Computed values

- hydroxylated monoclinic HfO2(-111), with 2.3 terminal OH and 2.3 bridging OH per nm², band of the skeletal bend at C bonded to C and three F (mixed with the symmetric C-F stretch of CF bonded to C and two F; skeletal bend at C bonded to C and two O; the highest in wavenumber of 4 such; one mode per cell) at the reacting site after the step OH* + CF3COOH → O2CCF3* + H2O, 1.3 nm² cell: rev-vdW-DF2 (remark: not checked against measurements; the product may have lower forms) infrared intensity I$_⊥$ (per cell, field perpendicular to the surface plane) 28 km/mol
- TaB2 [P6/mmm], Si on B's site: r2SCAN Bader charge on Si 0.99 e, Si site moment, m(Si) 0 μB, relaxation volume 9.0 Å3, shortest silicon-boron distance 1.93 Å
- CH$_3$NH$_2$(a) → CH$_2$NH$_2$(a) + H(a) on Ti$_5$Si$_3$(0001)-Si/Ti: r2SCAN+rVV10//rev-vdW-DF2 (remark: not checked against measurements; run without spin, with rev-vdW-DF2's change with spin added; the program warned about an electronic state) reaction energy E$_{rxn}$, non-interacting separate adsorbates -1.90 eV
- reaction AlCpCl* → AlCl* + (Cp)* on Al/Ru-terminated RuAl(110): rev-vdW-DF2 aluminum-carbon distance in the activated complex (bond being broken) 2.71 Å, magnitude of the imaginary vibrational wavenumber at the saddle point, slab kept rigid 135 cm⁻¹, transition-state net Bader charge of the adsorbate 0.17 e, ZPE correction to the forward barrier -0.02 eV
- cubic Y2O3 [Ia-3], Hf on Y's site, on the Y site with 6 O neighbours at a mean 2.28 Å, net spin 1 μB at charge 0 and 0 μB at charge -1, in a metastable form at charge -1: DD-r2SCAN configuration coordinate displacement ΔQ for the 0/-1 transition 2.16 amu^½ Å, largest atom displacement on changing charge state, 0/-1 0.11 Å
- polar Pca2₁ phase of HfO$_2$ with 3.12 cat.% Mg and 3.12 cat.% W, unstressed, one Hf$_{30}$MgWO$_{64}$ special quasi-random structure, single-domain, long axis labelled 1, positive 3 along the polarization relative to the fluorite parent phase: LDA (remark: not checked against measurements) stiffness matrix element C44 92 GPa, stiffness matrix element C55 97 GPa, stiffness matrix element C66 137 GPa
- Si$_3$N$_4$, PKA on the Si sublattice, 182-atom β-Si$_3$N$_4$-type supercell at 0 K, struck atom bound to 4 nitrogen atoms, momentum transferred roughly 3° off the [0001] direction and 31° off the direction of a bonded atom, along a line passing 0.1 Å from the silicon atom 2.9 Å further on: r2SCAN molecular dynamics (remark: not checked against measurements) stored defect energy after relaxation (106 eV PKA) 19.10 eV
- a Ga vacancy near the interface of Al2O3 on Ga-terminated GaAs(001), 6.1 Å into the GaAs from interface 1, the upper cation-terminated (001) face of GaAs against Al2O3, at a site bonded to 4 As: HSE06 (remark: one site in one model) total spin magnetic moment (q = -2) 1 μB, nearest As–As spacing across the vacancy for q = -2 3.66 Å, largest Hirshfeld atomic magnetic moment, on As, in charge state -2 0.33 μB
- gas-phase dissociative electron attachment e⁻ + Si(iBu)Cl3 → SiCl3 + iBu⁻: CCSD(T)//ωB97X-D3(BJ) (remark: not checked against measurements) 0 K thermochemical limit for the reaction 3.84 eV
- m-ZrO$_2$, substitutional W on the Zr site, charge 0, spin 1, about C1 symmetry, nucleus: Zr with 7 O at 2.05 to 2.28 Å, 3.44 Å from the atom with the most spin: DD-PBE0 on HSE06 geometries (remark: not checked against measurements) quadrupole interaction constant eQV_zz/h for zirconium-91 -21.3 MHz
- Ti [P6$_3$/mmc, no. 194], beryllium on a titanium site at an I2-type (0001) stacking fault: r2SCAN (remark: this method probably overstates the magnetism) magnetic moment of the beryllium atom on the lattice site closest to the fault 0.00 μB
- Cl_O in a-InGaZnO$_4$ (cooling rate 3 K/ps), O site coordinated by one Ga (1.85 Å), one Zn (1.96 Å) and two In (2.16, 2.38 Å) in the pristine host: HISS (remark: a learned potential made the glass; not checked against measurements; one site in one model) Fermi level, counted upwards from the conduction band minimum, at which the ion takes two electrons and parts into a neutral O vacancy and a distant ion (charge +1) 0.10 eV